Simulation summary

Compound; Space group; System; Method; Remark; Result
Si0.5Ge0.5(100)(2×1) surface with one hydrogen atom bonded to each end of every dimer; -; "C atom (in CH3Zn; bonded to 3 H and Zn) of reacted ZnMe2 (split into CH3Zn (on Ge) and CH3 (on Si)), at a coverage of 0.82/nm²"; HSE06 ΔSCF on r2SCAN+rVV10 geometries; "its lab check passed, but had no case like this; one random arrangement of the alloy; other products may be lower; a charge-transfer final state, so the main line may lie higher"; C 1s binding energy (referenced to the vacuum level of the adsorbate-free surface, calibrated to one measured line) 288.55 eV
bulk solid phase of Al2O3; R-3c; etch reaction 1/2 Al2O3(s) + 3 HCl(g) + en(g) → AlCl3(en)(g) + 1.5 H2O(g) (en = ethylenediamine); ωB97M-V//r2SCAN+rVV10; only r2SCAN+rVV10 has a lab check's verdict; overall reaction energy per removed atom -0.45 eV